DFT results

Crystal & Space group & Case & Method & Remark & Result \\
\hline
Ge5Si & Imm2, No. 44 & uniaxial strain ∥ [100]: -1% & PET-MAD-S 1.6 (machine-learned potential) & - & strain energy 0.773 meV atom⁻¹; uniaxial stress (tension positive) -1.102 GPa \\
Cs2TeSe2 & Cmc21, No. 36 & uniaxial strain ∥ [010]: +1.6% & DFT (PBE) & - & m_e* 0.54 m₀ \\
ordered In0.5Ga0.5Sb & P3m1, No. 156 & at 6 GPa & PET-MAD-S 1.6 (machine-learned potential) & - & volume per atom 28.7 Å³ per atom \\
CrWO6 & - & two-dimensional crystal & DFT (PBE) & doubtful & EA 7.95 eV \\
ordered Sr0.5Ca0.5RuO3 & I-42m, No. 121 & - & SevenNet-0 (machine-learned potential) & - & volume per atom 12.2 Å³ per atom \\
Al4Ga2AsPSb4 & P3m1, No. 156 & (0001)-plane biaxial strain: -2.4% & PET-OMAD-S (machine-learned potential) & - & strain energy 11.71 meV atom⁻¹; average in-plane stress (tensile positive) -3.049 GPa \\
VGaC2 & Cm, No. 8 & - & DFT (PBEsol) & - & ΔE_f 0.41 eV atom⁻¹ \\
PdCoSi2 & P21, No. 4 & uniaxial strain ∥ [100]: -1.2% & DFT (PBEsol) & - & N(E) within ~0.2 eV of E_F 0.423 states/eV per atom; strain energy 0.866 meV atom⁻¹; uniaxial stress (tension positive) -1.901 GPa \\
ordered Ge0.5Si0.5O2 & I-4, No. 82 & -3% (001) biaxial strain, out-of-plane dimension fixed & CHGNet 0.3.0 (machine-learned potential) & - & strain energy 4.349 meV atom⁻¹; average in-plane stress (tensile positive) -1.566 GPa \\
AlScGaInS6 & R3, No. 146 & - & DFT (PBEsol) & - & volumetric mass density 3.841 g/cm^3; average nearest-neighbor distance 2.430 angstrom; unit-cell edge length a 6.272 angstrom; c-axis lattice parameter 17.09 angstrom; average S-site bond length (4 nearest neighbors) 2.518 angstrom \\
Ga2InYO6 & R3, No. 146 & (10-10)-plane biaxial strain: +1% & SevenNet-0 (machine-learned potential) & - & volume per atom 12.1 Å³ per atom \\
SnTiPb2O6 & Pmm2, No. 25 & - & DFT (PBE) & doubtful: it includes the strain energy of another functional's geometry & ΔE_f -1.75 eV atom⁻¹ \\